{"compound": "Ca2Pd3As", "space_group": "#166", "method": "DFT-r2SCAN", "ωp [eV]": 4.74, "RMS Fermi velocity [×10⁵ m/s]": 6.42, "resistivity–mean free path product (ρλ) [×10⁻¹⁶ Ω m²]": 15.3, "minimum unscreened plasma frequency [eV]": 3.92, "maximum plasma frequency [eV]": 6.06, "ρλ product along the best axis [×10⁻¹⁶ Ω m²]": 10.5}
{"compound": "Y3Mg3Ag2Ga", "space_group": "#189", "method": "DFT-r2SCAN", "reflectivity (450 nm) [%]": 60, "reflectivity (550 nm) [%]": 61, "reflectivity (633 nm) [%]": 61, "reflectivity (650 nm) [%]": 60}
{"compound": "La3Pt2CuIn3", "space_group": "#189", "method": "DFT-r2SCAN", "shear elastic modulus [GPa]": 35.5, "E [GPa]": 93.5, "transverse contraction ratio": 0.32, "density ρ [g/cm3]": 9.41, "bulk modulus (K) [GPa]": 84.1, "universal elastic anisotropy index": 0.54}
{"compound": "Hf5Pd9P7", "space_group": "#38", "method": "DFT-r2SCAN", "L* (CIELAB colour)": 74, "a* value": 1, "b* (CIELAB color)": 5, "C* value in CIELAB color space": 5}
{"compound": "BaLaAuS3", "space_group": "#63", "method": "r2SCAN+rVV10", "V/N [Å3/atom]": 25.6}
{"compound": "TiSn4O10", "space_group": "#2", "method": "DFT-r2SCAN", "calculated volume deformation potential of the minimum direct band gap [eV]": -9.29, "bulk modulus (K) [GPa]": 208}
{"compound": "Hf3Cu2Zn3", "space_group": "#189", "method": "DFT-r2SCAN", "wavelength at the reflectance minimum [nm]": 510, "dip reflectivity R_dip [%]": 50}
{"compound": "Y2CuGa", "space_group": "#123", "method": "DFT-r2SCAN", "ωp [eV]": 4.20, "RMS Fermi velocity [×10⁵ m/s]": 4.62, "resistivity–mean free path product (ρλ) [×10⁻¹⁶ Ω m²]": 13.6, "minimum unscreened plasma frequency [eV]": 4.14, "maximum plasma frequency [eV]": 4.31, "ρλ product along the best axis [×10⁻¹⁶ Ω m²]": 13.1}
{"compound": "Hf3Se4", "space_group": "P63/m", "method": "DFT-HSE06", "calculated Eg [eV]": 0.00}
{"compound": "TiCuGa", "space_group": "#194", "method": "DFT-r2SCAN", "Im ε_inter at ħω = 3 eV": 11, "Im ε_inter at ħω = 5 eV": 18}
{"compound": "Rb2SrUTe4", "space_group": "#10", "method": "DFT-HSE06", "calculated direct gap Eg^dir [eV]": 1.83}
{"compound": "Mg4NiIn", "space_group": "#71", "method": "DFT-r2SCAN", "enthalpy of formation [eV atom⁻¹]": -0.13}
{"compound": "Sc2InAl2", "space_group": "Cmmm", "method": "DFT-r2SCAN", "V/N [Å3/atom]": 19.9}
{"compound": "LaPd4Sb2", "space_group": "#136", "method": "DFT-r2SCAN", "mean atoms-in-molecules (AIM) charge on La [e]": 1.56, "mean atoms-in-molecules (AIM) charge on Pd [e]": -0.35, "mean atoms-in-molecules (AIM) charge on Sb [e]": -0.08}
{"compound": "Ba2Pt6SiSb", "space_group": "#12", "method": "DFT-r2SCAN", "volume-normalised absorption cross-section of a small spherical particle in water over 400–700 nm [μm²/μm³]": 18, "volume-normalised absorption cross-section of a small spherical particle in water over 700–1350 nm [μm²/μm³]": 5.8}
{"compound": "CIPS (CIPS)", "method": "r2SCAN with spin–orbit coupling", "valence-band spin splitting [meV]": 0.00, "spin-splitting parameter α of the valence band [eV Å]": 0.05, "energy separation of the spin-split conduction bands [meV]": 0.00}
{"compound": "Pb2Cl3F", "space_group": "#12", "method": "r2SCAN+rVV10", "me* (DOS) [m_e]": 0.95, "300 K effective density of conduction-band states NC [cm^-3]": 2.3e+19, "splitting between the lowest and second-lowest conduction bands [eV]": 0.56, "hole effective mass mh* [m_e]": 2.6, "mh* (DOS) [m_e]": 4.3, "valence band effective density of states Nv at 300 K [cm^-3]": 2.2e+20}
{"compound": "K2CoPd2O6", "space_group": "#12", "method": "r2SCAN+U", "ΘCW [K]": -1.1}
{"compound": "Ca2MgPd", "space_group": "#123", "method": "DFT-r2SCAN", "mean atoms-in-molecules (AIM) charge on Ca [e]": 1.27, "mean atoms-in-molecules (AIM) charge on Mg [e]": -0.75, "mean atoms-in-molecules (AIM) charge on Pd [e]": -1.78}
{"compound": "GdNiAl4", "space_group": "#63", "method": "DFT-r2SCAN", "remark": "metallic, and in good metals electrons carry most of the heat", "electronic contribution to the thermal conductivity (WF law, PBEsol, 300 K) [W/(m K)]": 35, "bulk/shear modulus ratio": 1.47, "compressional wave velocity [km/s]": 5.96, "vt [km/s]": 3.56, "average sound velocity [km/s]": 3.94, "Debye temperature TD [K]": 454, "minimum lattice thermal conductivity κ_min [W/(m K)]": 1.1}
{"compound": "TiAgB", "space_group": "R3m", "method": "DFT-r2SCAN", "reflectivity (450 nm) [%]": 35, "reflectivity (550 nm) [%]": 53, "reflectivity (633 nm) [%]": 58, "reflectivity (650 nm) [%]": 61}
{"compound": "Rb6VP4", "space_group": "#186", "method": "r2SCAN+rVV10", "Rb 4p orbital occupancy per atom": 6.0, "EF-referenced center of mass of the occupied Rb 4p partial DOS [eV]": -11.95, "V 3d orbital occupancy per atom": 3.8, "EF-referenced center of mass of the occupied V 3d partial DOS [eV]": -1.64, "P 3p orbital occupancy per atom": 4.3, "EF-referenced center of mass of the occupied P 3p partial DOS [eV]": -1.30}
{"compound": "Ca2Cu3ZnAs4", "space_group": "#115", "method": "DFT-r2SCAN", "main component Vzz of the EFG tensor at Ca [×10²¹ V/m²]": 0.70, "Ca-site field-gradient asymmetry parameter": 0.37, "absolute value of eQV_zz/h at the calcium nucleus [MHz]": 0.693, "highest Ca NQR frequency [MHz]": 0.146, "main component Vzz of the EFG tensor at Zn [×10²¹ V/m²]": -0.73, "Zn-site field-gradient asymmetry parameter": 0.00}
{"compound": "ScCu8Ga3", "space_group": "#156", "method": "DFT-r2SCAN", "volume-normalised absorption cross-section of a small spherical particle in water over 400–700 nm [μm²/μm³]": 15, "volume-normalised absorption cross-section of a small spherical particle in water over 700–1350 nm [μm²/μm³]": 2.4}
{"compound": "RbRhAs", "space_group": "#129", "method": "r2SCAN+rVV10", "enthalpy of formation [eV atom⁻¹]": -0.58}
{"compound": "ScPd8Ag2", "space_group": "C2/m", "method": "DFT-r2SCAN", "reflectivity (450 nm) [%]": 58, "reflectivity (550 nm) [%]": 61, "reflectivity (633 nm) [%]": 61, "reflectivity (650 nm) [%]": 61}
{"compound": "Na2Ni2NpS4", "space_group": "#12", "method": "DFT-r2SCAN", "enthalpy of formation [eV atom⁻¹]": -1.21}
{"compound": "Sr2PtBr8", "space_group": "#12", "method": "r2SCAN+rVV10", "electron band mass [m_e]": 0.85}
{"compound": "CsCl-type TbMg", "method": "DFT-r2SCAN", "reflectivity (450 nm) [%]": 59, "reflectivity (550 nm) [%]": 56, "reflectivity (633 nm) [%]": 55, "reflectivity (650 nm) [%]": 55}
{"compound": "Sc4TiN5", "space_group": "#139", "method": "DFT-r2SCAN", "main component Vzz of the EFG tensor at Ti [×10²¹ V/m²]": -5.07, "Ti-site field-gradient asymmetry parameter": 0.00, "absolute value of eQV_zz/h at the titanium nucleus [MHz]": 30.3, "highest Ti NQR frequency [MHz]": 6.49}
{"compound": "Pu4AsBr5", "space_group": "C2/m", "method": "r2SCAN+rVV10", "closest Pu–As contact distance [Å]": 2.87, "closest Pu–Br contact distance [Å]": 2.92}
{"compound": "Mg3Al2Si3O12", "space_group": "Ia-3d", "method": "DFT-r2SCAN", "K0 [GPa]": 175, "lab value": "bulk modulus 173 GPa (pyrope garnet, adiabatic)"}